NbMn6Ge6 (P6/mmm) / DFT (r2SCAN) (remark: the magnetic order is undecided) / net moment 0.00 μB per atom
Au3Tl2Te2 (C2/m) / r²SCAN+rVV10 / volume 27.9 Å³ per atom
rhombohedral AsBaISr (#160) / DFT (r2SCAN) / net moment 0.00 μB per atom
SrCdSiS4 (Ama2) / r²SCAN+rVV10 / energy of formation -1.33 eV per atom